Simulation summary

rev-vdW-DF2 predicts that the band of the skeletal bend at B bonded to two F and Ir (mixed with the Ir-F stretch of F bonded to Ir; the lower in wavenumber of 2 such; one mode per cell) at the reacting site before the step F* + BF2* → BF3 (earlier: BF3 dissociates at its bond to F) on bare Ir(111) (1.0 nm² cell) (remark: such values missed their lab check in r2SCAN+rVV10) has an ω_harm of 417 cm-1.
HSE06 on r2SCAN geometries gives an O atom (bonded to 3 In; 3.30 Å from the defect) at an O vacancy with one H 2.0 Å away (charge -1; as H on metal; the missing O was bonded to 3 In and 1 Zn; the metals nearest to the vacant site are Zn at 1.5 Å, In at 2.0 Å, In at 2.3 Å, In at 2.8 Å and In at 3.0 Å) in amorphous In-Zn oxide (In:Zn = 1:1) (remark: such values missed their lab check; a learned potential made the glass; it may ionize in a larger cell; metals trap two of the electrons, and in HSE06 such forms are almost never as stable as charge +1) an oxygen-17 quadrupolar coupling C_Q of 6.05 MHz.
ωB97M-V/SMD//B3LYP-D4 with 12 explicit outer waters gives the aqueous ionization of [Hg(NO3)(H2O)5]⁺ to [Hg(NO3)(OH)(H2O)3] and H⁺ accompanied by H2O loss (ligand, in any protonation state: nitrate) (remark: this method missed its lab check; the method's mean absolute error on like measurements is 1.6 log units) an acid dissociation exponent at 25 °C of 6.8 and a standard reaction free energy ΔG° at 25 °C of 39.0 kJ/mol.
RPBE-D3//r2SCAN+rVV10 predicts that AsH3 adsorbed on amorphous Al2O3 with 7.2 F per nm² (coverage 0.90 per nm², intact) (remark: not checked against measurements; one small patch, and a learned potential made the glass; the surface is metastable, as it has a lower form) has an E_slab+ads − E_slab − E_ads,free of -0.66 eV.
HSE06 on r2SCAN geometries predicts that the recoil ejection of HfCl from the surface of hydroxylated monoclinic HfO2(001), with 7.6 bridging OH per nm², then modified (OH replaced by Cl: 5.7 per nm²) (HfCl (bridging ligands included) kicked normal to and out of the surface, 4 Hf-O, 1 Hf-Cl and 1 Cl-Hf bonds to the surface, Hf lying 2.52 Å below the top atom, 1.06 nm² lateral cell, 0 K) (remark: not checked against measurements) has an energy cost of removing a neutral HfCl group with both fragment and surface held rigid of 19.09 eV.
PBEsol on r2SCAN+rVV10 geometries predicts that a free-standing (100) film of 8 cation layers cut from anatase (I41/amd) TiO2 (2×1 cell, with 3 × (O added as a peroxide) on each face per 72 Å² cell) (remark: not checked against measurements; these methods wrongly put other TiO2 phases below rutile) has a total energy referenced to the bulk P42/mnm rutile phase and isolated O2 molecules (T = 0 K) of 233.3 meV per cation and a total energy of the uncleaved crystal relative to that of bulk rutile (space group P42/mnm) of -63.4 meV per cation.
DFT-r2SCAN predicts that an O atom (bonded to 3 Ga; 3.04 Å from the defect) at interstitial H (charge -1; as a hydroxyl; nearest metals Ga at 2.3 Å, Ga at 2.6 Å, Ga at 2.7 Å, Zn at 3.0 Å and Ga at 3.2 Å) in Ga-Zn-O in the amorphous phase (Ga:Zn at. ratio 5:1) (remark: such values missed their lab check; a learned potential made the glass; metals trap two of the electrons; includes a lasting rearrangement of the glass; the sign means little, as η is near 1) has an oxygen-17 quadrupolar coupling C_Q of 3.99 MHz and a quadrupolar asymmetry parameter ηQ of 1.
BEEF-vdW on rev-vdW-DF2 geometries predicts that an ordered monolayer of the silanetriol C4H12O3Si (O-H* + R-Si(OH)3 → O-Si(OH)2R* + H2O, R = butyl) on hydroxylated rutile SnO2(110), with 4.7 terminal OH and 4.7 bridging OH per nm² (2-molecule cell, 4.66 molecules/nm²) (remark: this kind of calculation missed its lab check; sensitive to the slab's thickness; such changes were mostly too negative; the silanes aren't cross-linked; includes a rearrangement of the surface) has a work function change upon coating (vacuum level shift, no band bending) of 0.11 eV.
HSE06 on r2SCAN geometries predicts that an O atom (bonded to 1 Ga and 3 Zn at 1.80 to 2.22 Å) in Ga-Zn-O in the amorphous phase (Ga:Zn at. ratio 1:1) (quenched structure 5, no defects) (remark: such values missed their lab check; a learned potential made the glass) has an oxygen-17 quadrupolar coupling C_Q of -3.35 MHz.
r2SCAN on r2SCAN+rVV10 geometries gives one H2 molecule in amorphous ZrSiO4 (at one cell's bottleneck, in a ring of 5 Zr, 4 Si and 9 O atoms, centred 2.04 Å from the nearest atom of the undisturbed glass, closest contact H to O 2.17 Å) (remark: not checked against measurements; a learned potential made the glass) a permeation barrier (highest point on the lowest-barrier path through the glass, relative to the free gas) of 0.78 eV and an ETS − E_min for diffusion (TS: highest point of the easiest path through the glass, min: lowest-energy site) of 0.76 eV.
DFT-r2SCAN predicts that the complex formed by Si at the Al position and C at the As position (Si_Al–C_As) in cubic AlAs (in the q = 0 charge state) (remark: such values missed their lab check; one k-point can split like atoms by about 0.3 eV) has an initial-state As 3d core-level shift (CLS) in binding energy vs. pristine bulk, mean over 3 atoms 3.0 Å from the defect centre of 0.43 eV, an initial-state As 3d core-level shift (CLS) in binding energy vs. pristine bulk, mean over 6 atoms 4.1 Å from the defect centre of -0.05 eV and an initial-state As 3d core-level shift (CLS) in binding energy vs. pristine bulk, mean over 2 atoms 4.8 Å from the defect centre of -0.07 eV.
ωB97M-V//r2SCAN+rVV10 gives the reaction Sn* + 4 F* + N2H4(g) → Sn vacancy + SnF4(N2H4)(g) at a top Sn atom (originally bonded to 6 F) on (001) facet of SnF4 (1.65 nm² surface cell) (remark: not checked against measurements) an overall reaction energy per atom removed of 2.96 eV.
HSE06 on r2SCAN geometries gives an O atom (bonded to 1 In and 3 Zn; 3.47 Å from the defect) at interstitial H (charge -1; as H on metal; nearest metals Zn at 1.6 Å, In at 2.2 Å, Zn at 2.4 Å, Zn at 3.1 Å and In at 3.3 Å) in amorphous In-Zn oxide (In:Zn = 1:2) (remark: such values missed their lab check; a learned potential made the glass; usually not the lowest form at this charge) an oxygen-17 quadrupolar coupling C_Q of 2.40 MHz.
rev-vdW-DF2 gives the band of the C-C stretch of CH2 bonded to C and Si (mixed with the C-C stretch of CH3 bonded to C; rock of CH3 bonded to C; the lower in wavenumber of 2 such; one mode per cell) at the reacting site after the step N-H* + Si(nPr)(OMe)3 → N-Si(nPr)(OMe)2* + MeOH on β-Si3N4(0001) with NH2 and NH coverages of 6.0 and 6.0 nm⁻² (cell area 1.5 nm²) (remark: the product may have lower forms) a bond length averaged over the stretching bonds of 1.535 Å.
HSE06-D3//r2SCAN+rVV10 predicts that CO adsorbate on Si–H-functionalized α-cristobalite SiO2(101) (Si–H: 4.9 nm⁻²) (non-dissociative adsorption, θ = 0.61 nm⁻²) (remark: not checked against measurements) has an E_slab+ads − E_slab − E_ads,free of -0.16 eV.
DFT-r2SCAN gives an O atom (bonded to 2 Ga and 1 Zn; 3.15 Å from the defect) at an O vacancy holding one H (charge -1; as H on metal; the missing O was bonded to 3 Ga; nearest metals Ga at 1.2 Å, Ga at 1.8 Å, Ga at 2.8 Å, Ga at 2.9 Å and Zn at 3.5 Å) in Ga-Zn-O in the amorphous phase (Ga:Zn at. ratio 2:1) (remark: such values missed their lab check; a learned potential made the glass; metals trap two of the electrons) an oxygen-17 quadrupolar coupling C_Q of 5.45 MHz and a quadrupolar asymmetry parameter ηQ of 0.81.
r2SCAN+rVV10//rev-vdW-DF2 gives the reaction ZrBr4(g) + 13/6 [AlCl3]2(g) + 13/2 H2(g) → ZrAl3(s) + 4/3 AlBr3(g) + 13 HCl(g) (remark: this method missed its lab check, putting depositions too far uphill) a ΔE_rxn (electronic) of 16.25 eV, a free energy of reaction, ΔGr, at 200 °C and a partial pressure of 1 bar for each gas of 12.90 eV, a free energy of reaction, ΔGr, at 300 °C and a partial pressure of 1 bar for each gas of 12.22 eV and a free energy of reaction, ΔGr, at 400 °C and a partial pressure of 1 bar for each gas of 11.55 eV.
one-shot HSE06 on r2SCAN+rVV10 orbitals and geometries gives a freestanding (111)-oriented cubic fluorite CeO2 (Fm-3m) film 5 cation layers thick (3 NH3(ads) per side per cell, cell area 51 Å²) (remark: not checked against measurements; some molecules are loosely bound and turn easily; sensitive to the arrangement of H; one-shot gaps come out too wide in this compound; the k-mesh can miss a band edge) a mean electron affinity of the two faces of 1.31 eV and a computed band gap (counting any surface states) of 4.39 eV.
BEEF-vdW on rescaled rev-vdW-DF2 geometries predicts that O at a subsurface interstitial site of the Si/Ti-terminated TiSi(210) surface (axes b < c < a, 1.0 O atoms/nm², most stable site 2.15 to 4.3 Å deep) (remark: the same calculation in rev-vdW-DF2 missed its lab check on pure metals) has a reaction energy for H2O(g) → O(absorbed) + H2(g) (negative if exothermic) of 0.90 eV and an energy relative to adsorbed O of 2.40 eV.
r2SCAN+rVV10//rev-vdW-DF2 gives the reaction Si3H8* → SiH3SiH2* + SiH3* on Co/Si-terminated CoSi(100) precovered with 3.2 Me-amd per nm² (1.56 nm² cell, Me-amd: N,N'-dimethylacetamidinate) (remark: the same calculation in rev-vdW-DF2 missed its lab check on clean surfaces' barriers; the layer has a lower arrangement that the search missed; the barrier may be far too high, as the path may not begin at the reactant's lowest pose; the barrier may be too low, as DFT didn't follow the whole path; the slab's lower magnetic state isn't used; the clean surface's cell may differ in width) a transition-state energy relative to that on the clean surface, both referenced to the gas phase of 3.84 eV.
DFT-r2SCAN gives Al3Sc [No. 221] (L12-ordered, fully relaxed [221] tensile test) a volumetric strain at a tensile strain of 15% of 9.1 %, a volumetric strain at a tensile strain of 17.5% of 10.2 %, a volumetric strain at a tensile strain of 20% of 11.1 % and a volumetric strain at a tensile strain of 22.5% of 6.0 %.
ωB97M-V/C-PCM//B3LYP-D4 predicts that Si-N bond breaking by H2O (NH3-assisted, aqueous, Si3N4 cluster model Si(NHSiH3)(NH2)2-NH2) (associative pathway, 3 additional explicit waters, etchant concentration 1 mol/L) (remark: this method missed its lab check) has a TS3 free energy vs. free reactants (Si-N bond rupture, 25 °C) of 10.3 kJ/mol and a Gibbs free energy change from the separated reactants to the product complex at 25 °C of -21.6 kJ/mol.
DFT-r2SCAN predicts that a free-standing 1.91 nm thick (001) film of RhSi [Pnma] (24 atomic layers, both faces Si-terminated and cut 0.93 Å above the next Rh layer) has a Fermi-level DOS per atom of 0.259 states/(eV atom).
HSE06 (relaxed in HSE06) gives fluorine interstitial (F_i) in amorphous In-Zn oxide with In:Zn = 2:1 (site where it relaxes to a fluoride ion in the -1 charge state, d(F–Zn) = 2.16 Å, d(F–In) = 2.25, 2.35 Å, EF = EC, μ_F = ½E(F2)) (remark: a learned potential made the glass; not checked against measurements; one site in one model; includes a lasting rearrangement of the glass) an energy required to form the defect in charge state -1 of -2.99 eV.
PBE0-D3(BJ)//ωB97X-D3(BJ) gives the reactant complex of the gas-phase silylation Cu(iPr-amd) + SiH2Cl2 → Cu(SiHCl2) + HiPr-amd (singlet; HiPr-amd: N,N'-diisopropylacetamidine, iPr-amd: N,N'-diisopropylacetamidinate) (remark: not checked against measurements) an enthalpy at 298 K with respect to the infinitely separated reactants of -100.0 kJ/mol.
DFT-HSE06 predicts that interstitial N in MgZn3Se4 [P-43m] (an ordered alloy) (remark: a lower state may be missing; this method missed its lab check on levels) has a zero-phonon line for hole capture in charge state -1 of 1.78 eV, a relaxation energy for hole capture in charge state -1 of 0.96 eV, an average phonon energy for hole capture in charge state -1 of 30 meV, a classical nonradiative hole-trapping barrier (defect charge -1 before capture) of 0.17 eV, a PL peak position for radiative hole capture by the -1 charge state of 0.81 eV and a spectral width of the emission at T = 300 K (h⁺ capture, initial q = -1) of 0.55 eV.
DFT-r2SCAN predicts that an O atom (bonded to 1 In, 2 Ga and 1 Zn; 2.61 Å from the defect) at interstitial H (charge -1; as H on metal; nearest metals Zn at 1.8 Å, In at 1.9 Å, Ga at 2.9 Å, Zn at 2.9 Å and In at 3.1 Å) in amorphous 1:4:1 indium-gallium-zinc oxide (remark: not checked against measurements; a learned potential made the glass; usually not the lowest form at this charge; without the cell's charged background, about 0.2 eV higher per unit of positive charge; with the core hole its sign may differ) has an initial-state O 1s core-level shift (CLS) from the mean O binding energy in the defect-free film of -0.26 eV and a ΔEB(O 1s, initial state) with respect to the same site in the defect-free cell of -0.21 eV.
RPBE//rev-vdW-DF2 gives the SiCl3–Cl bond-breaking step SiCl4* → SiCl3* + Cl* on Si-terminated t-WSi2(112) with 9.6 CO nm⁻² preadsorbed (surface cell area 1.24 nm²) (remark: the surface itself rearranges; the layer rearranges into a lower form than its reference; the layer has a lower arrangement that the search missed; the barrier may be too high, as the path starts above the reactants' lowest state; counts from the reactant's rearranged layer; the top may be too high, as its layer is in a higher form than the reactant's; the search may have missed a lower arrangement of the layer; may include a further rebuilding of the surface; the layer is metastable; the barrier may be too low, as DFT didn't follow the whole path; the reactant is unbound in this method, so this means little) an energy barrier for the surface reaction from the adsorbed initial state of 1.74 eV.
r2SCAN on r2SCAN+rVV10 geometries predicts that an O atom (bonded to 2 H, and to Co of the surface) of intact adsorbed H2O on bare Co(0001) (coverage 1.19 per nm²) has an atoms-in-molecules (AIM) charge on O in the ground state of -1.25 e, a Bader charge on core-ionised O, counting the hole's positive charge of -0.98 e and a ΔN_Bader of the adsorbate (core-hole state minus ground state, overestimates charge transfer) of 0.52.
DD-r2SCAN gives Al on Si's site next to interstitial Si in diamond cubic Si [Fd-3m] (net spin 1 μB at charge +2 and 0 μB at charge +1) (remark: it has rearranged away from the named sites; such values missed their lab check) an energy released on relaxing charge state +2 from the equilibrium geometry of charge state +1 to its own of 0.01 eV, a S (q = +2, from the q = +1 geometry) of 0.30, an effective vibrational energy ħΩ of the charge +2 state along the +2/+1 configuration coordinate of 34 meV, an energy released on relaxing charge state +1 from the equilibrium geometry of charge state +2 to its own of 0.01 eV, a S (q = +1, from the q = +2 geometry) of 0.30 and an effective vibrational energy ħΩ of the charge +1 state along the +2/+1 configuration coordinate of 33 meV.
r2SCAN+rVV10 predicts that the etch step (*Ge)2(*GeH)Ge(SH) + H2O(g) → (*Ge)2Ge(OH)(SH) + *GeH2 (H2O breaking the Ge-Ge dimer bond) on Ge(100)-(2×1) with one SH and one H on each dimer, all SH on the same side of the dimer row (site Ge with starting Ge–S and Ge–Ge distances of 2.26 and 2.45, 2.46, 2.50 Å, cell 1.28 nm²) has a new germanium–oxygen bond length in the product of 1.81 Å and a new germanium–hydrogen bond length in the product of 1.53 Å.
DFT-r2SCAN gives Ta at the Hf position (Ta_Hf) in HfC [No. 225] (remark: not checked against measurements) a Ta impurity formation energy, referenced to bulk Ta and bulk Hf of 0.35 eV.